RbScZnBr3Cl3 [P1] was studied in hybrid DFT (HSE06), where its calculated band gap equals 4.5 eV.
Within LDA+U, Cd2Zn2STe3 [P3m1] is found to have a calculated band gap of 0.0 eV.
BaCaBi2O4I2 [Amm2] ((001)-plane biaxial strain: +3%, cell clamped out of plane) was studied in HSEsol, where its calculated band gap equals 3.6 eV.
Ga3AlSb3As [Cm] was studied in HISS, where its calculated band gap equals 1.2 eV.